HSE06 on r²SCAN geometries run on a-InGaZnO4 (cooling rate 3 K/ps), O atom (of those within 4 Å) whose 1s level changes most at an O vacancy (charge +2) (remark: such values missed their lab check; a learned potential made the glass; some sites aren't minima in HSE06; some sites include a lasting rearrangement of the glass) finished: average absolute ¹⁷O quadrupole coupling constant C_Q for 28 sites = 4.03 MHz, smallest absolute ¹⁷O quadrupole coupling constant C_Q among 28 sites = 1.60 MHz, largest absolute ¹⁷O NQCC (C_Q) of 28 oxygen sites = 7.18 MHz, standard deviation (1σ) of the magnitude of the ¹⁷O quadrupolar coupling constant C_Q over 28 sites = 1.53 MHz, unsigned ¹⁷O QCC (C_Q), avg. of the 3 O(2 In, 2 Ga) sites = 2.32 MHz, size of the quadrupole coupling C_Q of ¹⁷O (mean over the 3 sites where it's bonded to 2 In, 1 Ga and 1 Zn) = 2.56 MHz
DFT-r2SCAN run on amorphous InGaZnO_x (In/Ga/Zn molar ratio 1/2/1), O atom (of those within 4 Å) whose 1s level changes most at interstitial H (charge -1) (remark: such values missed their lab check; a learned potential made the glass; most sites include a lasting rearrangement of the glass; most sites probably have a lower form) finished: average absolute ¹⁷O quadrupole coupling constant C_Q for 15 sites = 3.72 MHz, smallest absolute ¹⁷O quadrupole coupling constant C_Q among 15 sites = 2.66 MHz, largest absolute ¹⁷O NQCC (C_Q) of 15 oxygen sites = 5.43 MHz, standard deviation (1σ) of the magnitude of the ¹⁷O quadrupolar coupling constant C_Q over 15 sites = 0.87 MHz
HSE06 on r²SCAN geometries run on amorphous InGaZnO_x (In/Ga/Zn molar ratio 1/1/2), hydroxyl's O at interstitial H (charge +1) (remark: such values missed their lab check; a learned potential made the glass; some sites include a lasting rearrangement of the glass) finished: unsigned ¹⁷O QCC (C_Q), avg. of the 6 O(1 In, 2 Zn) sites = 5.41 MHz
LAK on r²SCAN geometries run on amorphous In-Ga-Zn oxide (In:Ga:Zn = 5:1:3), O atom (of those within 4 Å) whose 1s level changes most at an O vacancy holding one H (charge -1; with two electrons trapped on metals) (remark: such values missed their lab check; a learned potential made the glass; most sites may ionize in a larger cell; most sites are probably less stable than at charge +1) finished: average absolute ¹⁷O quadrupole coupling constant C_Q for 6 sites = 3.26 MHz, smallest absolute ¹⁷O quadrupole coupling constant C_Q among 6 sites = 2.05 MHz, largest absolute ¹⁷O NQCC (C_Q) of 6 oxygen sites = 4.76 MHz, standard deviation (1σ) of the magnitude of the ¹⁷O quadrupolar coupling constant C_Q over 6 sites = 1.16 MHz